Ir2 Ni1 Si3 Ti3 (#189) | optB86b-vdW (remark: doubtful: it includes the strain energy of another functional's geometry) | formation energy: -0.8 eV/atom
As1 Ga1 In3 P1 Sb2 (#38) | WC | formation energy: -0.1 eV/atom
ordered Ba0.5Ca0.5As (#187) | hybrid DFT (HSE06) | formation energy: -1.2 eV/atom
Al3 Cu2 Rh1 Sc2 Zr1 (#38) | vdW-DF3-opt1 (remark: doubtful: it includes the strain energy of another functional's geometry) | formation energy: -0.6 eV/atom
Ge2 Si1 Ta3 V3 (#189) | hybrid DFT (HSE06) | formation energy: -0.7 eV/atom
S6 Se4 Sn3 Ti2 (#12), 2D sheet, 1 layer thick | TM (remark: doubtful: it includes the strain energy of another functional's geometry) | formation energy: -0.7 eV/atom
Bi4 Ca1 Li8 Sr1 (#10) | vdW-DF3-opt2 (remark: doubtful: it includes the strain energy of another functional's geometry) | formation energy: -0.7 eV/atom
Bi1 Pd5 Se2 (#139), 2D sheet, 1 layer thick | r2SCAN-L (remark: doubtful: it includes the strain energy of another functional's geometry) | formation energy: -0.2 eV/atom
B4 Ir4 Rh1 Y2 (#69) | BLYP (remark: doubtful: it includes the strain energy of another functional's geometry) | formation energy: -0.7 eV/atom
N5 Sc4 Y1 (#87) | DFT (r2SCAN) | formation energy: -2.1 eV/atom
Ca5 Ga2 In1 (#140) | DFT (PBEsol) | formation energy: -0.4 eV/atom
GdPd2In (Fm-3m) | DFT (r2SCAN) (remark: doubtful: it includes the strain energy of another functional's geometry) | formation energy: -0.8 eV/atom